CrAl (Fd-3m) / r²SCAN / distance to the next valence band of its spin 0.00 eV